Calculated properties

Q: What does r2SCAN meta-GGA give for HfTi3O8 (C2/m) (+2.4% shear strain between [001] and [010])?
A: The mean nearest-neighbor separation is 1.962 Å, the shortest Hf–neighbor distance in the first coordination shell is 2.051 Å and the longest Hf–X distance (X = first-shell neighbor) is 2.066 Å.

Task: estimate the r2SCAN meta-GGA result for monoclinic ZrSiO₄ (P2₁, No. 4) (constrained to the ZrTiO₄ lattice).
Answer: mean nearest-neighbor separation 1.719 Å and mean distance d_avg of the 7 nearest atoms from the Si site 2.132 Å

Q: What does PBE+D3(BJ) give for trigonal MoVS₂Se₂ (P3m1, No. 156) (ε_biax = +3% in the (0001) plane, all other strains zero)?
A: The mean nearest-neighbor separation is 2.441 Å, the shortest S–neighbor distance in the first coordination shell is 2.368 Å and the longest S–X distance (X = first-shell neighbor) is 2.426 Å.

Q: What does rev-vdW-DF2 give for PbSnS3 (R3m) (+2.4% biaxial strain in the (0001) plane, other dimensions held)?
A: The mean nearest-neighbor separation is 2.684 Å, the shortest Sn–neighbor distance in the first coordination shell is 2.653 Å and the longest Sn–X distance (X = first-shell neighbor) is 2.705 Å.

Task: estimate the DFT (PBE) result for orthorhombic TiTaNbCo₉ (Amm2, No. 38) (ε = +2% along [100], all other strain components zero).
Answer: mean nearest-neighbor separation 2.542 Å, shortest Co–neighbor distance in the first coordination shell 2.521 Å and longest Co–X distance (X = first-shell neighbor) 2.602 Å

Task: estimate the DFT (PBEsol) result for a sheet of GeSe (isotropic in-plane strain of -3%).
Answer: mean nearest-neighbor separation 2.518 Å, vertical height h between the lowest and highest atoms 2.719 Å, shortest Se–neighbor distance in the first coordination shell 2.518 Å and longest Se–X distance (X = first-shell neighbor) 2.664 Å

Q: What does DFT (PBE) give for monoclinic AuCuPb₄Sn₄ (C2, No. 5) (ε_biax = +2% in the (001) plane, all other strains zero)?
A: The mean nearest-neighbor separation is 2.885 Å, the shortest Sn–neighbor distance in the first coordination shell is 2.774 Å and the longest Sn–X distance (X = first-shell neighbor) is 3.549 Å.

Q: What does DFT (PBEsol) give for monoclinic Zr₂CoNiSi₄ (Pm, No. 6) (ε_biax = +1.5% in the (001) plane, all other strains zero)?
A: The mean nearest-neighbor separation is 2.406 Å, the shortest Ni–neighbor distance in the first coordination shell is 2.301 Å and the longest Ni–X distance (X = first-shell neighbor) is 2.664 Å.

Task: estimate the DFT (PBE) result for ZnAl₂O₄ spinel (ε_biax = +3% in the (001) plane, all other strains zero).
Answer: mean nearest-neighbor separation 1.956 Å, shortest O–neighbor distance in the first coordination shell 1.945 Å and longest O–X distance (X = first-shell neighbor) 2.024 Å

Q: What does DFT (PBEsol) give for half-Heusler LiMgP (F-43m) (+1% uniaxial strain along [110], other dimensions held)?
A: The mean nearest-neighbor separation is 2.585 Å, the shortest P–neighbor distance in the first coordination shell is 2.584 Å and the longest P–X distance (X = first-shell neighbor) is 2.602 Å.

Task: estimate the DFT (PBE) result for rhombohedral Al₂PSb (R3m, No. 160) (+1.2% shear, axes [11̄00] and [112̄0]).
Answer: mean nearest-neighbor separation 2.465 Å, shortest P–neighbor distance in the first coordination shell 2.387 Å and longest P–X distance (X = first-shell neighbor) 2.496 Å

Task: estimate the r2SCAN meta-GGA result for monoclinic GaAl₆P₇ (Cm, No. 8) (ε_biax = -3% in the (010) plane, all other strains zero).
Answer: mean nearest-neighbor separation 2.315 Å, shortest Ga–neighbor distance in the first coordination shell 2.314 Å and longest Ga–X distance (X = first-shell neighbor) 2.331 Å

Task: estimate the DFT (PBE) result for MgSnN2 (R3m) (+3% uniaxial strain along [0001], other dimensions held).
Answer: mean nearest-neighbor separation 2.080 Å, shortest Sn–neighbor distance in the first coordination shell 2.024 Å and longest Sn–X distance (X = first-shell neighbor) 2.175 Å

Task: estimate the DFT (PBE) result for MnPtSe2 (P-3m1) (on the lattice of MnPtTe2).
Answer: mean nearest-neighbor separation 2.779 Å and mean distance d_avg of the 6 nearest atoms from the Se site 2.851 Å

Q: What does DFT (PBEsol) give for monoclinic PtPdNi₂Si₄ (Pm, No. 6) (ε_biax = +2.4% in the (010) plane, all other strains zero)?
A: The mean nearest-neighbor separation is 2.350 Å, the shortest Si–neighbor distance in the first coordination shell is 2.325 Å and the longest Si–X distance (X = first-shell neighbor) is 2.796 Å.

Q: What does DFT (PBE) give for tetragonal Ni₉Al₃C (P4/mmm, No. 123) (ε_biax = +2.4% in the (001) plane, all other strains zero)?
A: The mean nearest-neighbor separation is 2.263 Å, the shortest Ni–neighbor distance in the first coordination shell is 1.857 Å and the longest Ni–X distance (X = first-shell neighbor) is 2.685 Å.

Q: What does DFT (PBEsol) give for a sheet of WReSSe3 (+3% biaxial strain in its plane)?
A: The mean nearest-neighbor separation is 2.447 Å, the vertical height h between the lowest and highest atoms is 3.332 Å, the shortest Re–neighbor distance in the first coordination shell is 2.361 Å and the longest Re–X distance (X = first-shell neighbor) is 2.537 Å.

Task: estimate the DFT (PBEsol) result for SnO2 (P42/nmc) (remark: doubtful).
Answer: mean nearest-neighbor separation 2.034 Å and mean distance d_avg of the 4 nearest atoms from the Sn site 2.034 Å

Task: estimate the DFT (PBE) result for monoclinic SnGe₃Si₂N₈ (Pm, No. 6) (+4.5% shear, axes [001] and [010]).
Answer: mean nearest-neighbor separation 1.802 Å, shortest N–neighbor distance in the first coordination shell 1.702 Å and longest N–X distance (X = first-shell neighbor) 2.033 Å

Task: estimate the DFT (PBEsol) result for a sheet of WSSe (isotropic in-plane strain of +0.8%).
Answer: mean nearest-neighbor separation 2.449 Å, vertical height h between the lowest and highest atoms 3.224 Å, shortest S–neighbor distance in the first coordination shell 2.410 Å and longest S–X distance (X = first-shell neighbor) 2.410 Å

Task: estimate the PBE+D3(BJ) result for trigonal Ga₂S₂Se (P3̄m1, No. 164) (constrained to the Sc₂S₂Se lattice) (remark: doubtful).
Answer: mean nearest-neighbor separation 2.391 Å

Q: What does DFT (PBEsol) give for tetragonal KCuH₃ (I4/mcm, No. 140) (uniaxial [110] strain of +2.4%) (remark: doubtful: the cells may differ in a second way, such as a distortion that only some of them made, so their differences needn't come from the stated change)?
A: The mean nearest-neighbor separation is 1.813 Å.

Q: What does DFT (PBEsol) give for full-Heusler VFe₂Al (ε = -4.5% along [001], all other strain components zero)?
A: The mean nearest-neighbor separation is 2.406 Å, the shortest Al–neighbor distance in the first coordination shell is 2.406 Å and the longest Al–X distance (X = first-shell neighbor) is 2.406 Å.

Task: estimate the DFT (PBEsol) result for trigonal BaInAs (P3m1, No. 156) (constrained to the SrInAs lattice).
Answer: mean nearest-neighbor separation 2.876 Å and mean distance d_avg of the 6 nearest atoms from the Ba site 3.290 Å

Task: estimate the DFT (PBEsol) result for α-Ga₂O₃ (ε = +2.4% along [112̄0], all other strain components zero).
Answer: mean nearest-neighbor separation 1.941 Å, shortest O–neighbor distance in the first coordination shell 1.938 Å and longest O–X distance (X = first-shell neighbor) 2.114 Å

Q: What does DFT (PBE) give for orthorhombic ZnMn₂O₄ (Imma, No. 74) (ε_biax = +1% in the (001) plane, all other strains zero)?
A: The mean nearest-neighbor separation is 1.968 Å, the shortest O–neighbor distance in the first coordination shell is 1.921 Å and the longest O–X distance (X = first-shell neighbor) is 2.212 Å.

Q: What does DFT (PBE) give for In10GaSn (C2) (+2.4% biaxial strain in the (001) plane, other dimensions held)?
A: The mean nearest-neighbor separation is 3.370 Å, the shortest Ga–neighbor distance in the first coordination shell is 3.345 Å and the longest Ga–X distance (X = first-shell neighbor) is 3.473 Å.

Task: estimate the DFT (PBEsol) result for a sheet of ReNbS₂Te₂.
Answer: mean nearest-neighbor separation 2.504 Å, vertical height h between the lowest and highest atoms 3.453 Å, cell length a 3.342 Å, cell length b 5.785 Å and mean distance d_avg of the 3 nearest atoms from the Re site 2.405 Å

Task: estimate the PBE+D3(BJ) result for monoclinic VSnS₄ (P2/m, No. 10) (constrained to the VSnSe₄ lattice).
Answer: mean nearest-neighbor separation 2.452 Å and mean distance d_avg of the 3 nearest atoms from the S site 2.528 Å

Task: estimate the DFT (PBEsol) result for MgZnO2 (P3m1) (+1.5% biaxial strain in the (0001) plane, other dimensions held).
Answer: mean nearest-neighbor separation 1.994 Å, shortest Mg–neighbor distance in the first coordination shell 1.988 Å and longest Mg–X distance (X = first-shell neighbor) 2.009 Å

Task: estimate the DFT (PBEsol) result for Zn2SSe (Cm) (+5.4% shear strain between [001] and [010]).
Answer: mean nearest-neighbor separation 2.350 Å, shortest Zn–neighbor distance in the first coordination shell 2.321 Å and longest Zn–X distance (X = first-shell neighbor) 2.443 Å

Q: What does r2SCAN meta-GGA give for monoclinic HfZr₃N₄ (C2/m, No. 12) (ε = +2.4% along [010], all other strain components zero)?
A: The mean nearest-neighbor separation is 2.268 Å, the shortest Zr–neighbor distance in the first coordination shell is 2.293 Å and the longest Zr–X distance (X = first-shell neighbor) is 2.351 Å.